Computed values

Task: estimate the r2SCAN+rVV10 result for amorphous Hf31Al30Si21Y18 oxide (remark: a learned potential made the glass).
Answer: ⟨Z*⟩ of Al 2.86 e, ⟨Z*⟩ of Hf 4.66 e, ⟨Z*⟩ of O -2.08 e, ⟨Z*⟩ of Si 3.33 e and ⟨Z*⟩ of Y 3.75 e

Task: estimate the r2SCAN+rVV10 result for amorphous SiSe (atomic ratio Si:Se = 27:73) (remark: a learned potential made the glass).
Answer: ⟨Z*⟩ of Se -0.81 e and ⟨Z*⟩ of Si 2.18 e

Q: What does r2SCAN+rVV10 give for amorphous Hf₁₄Al₇.₅La₇.₂Ti₇.₂O₆₄.₂ (remark: a learned potential made the glass)?
A: The ⟨Z*⟩ of Al is 3.00 e, the ⟨Z*⟩ of Hf is 4.89 e, the ⟨Z*⟩ of La is 4.25 e, the ⟨Z*⟩ of O is -2.39 e and the ⟨Z*⟩ of Ti is 4.53 e.

Q: What does r2SCAN+rVV10 give for amorphous Sn₁₅.₈Si₁₀.₄Zn₅.₄In₄.₃O₆₄.₂ (remark: a learned potential made the glass)?
A: The ⟨Z*⟩ of In is 3.33 e, the ⟨Z*⟩ of O is -1.93 e, the ⟨Z*⟩ of Si is 3.37 e, the ⟨Z*⟩ of Sn is 3.99 e and the ⟨Z*⟩ of Zn is 2.20 e.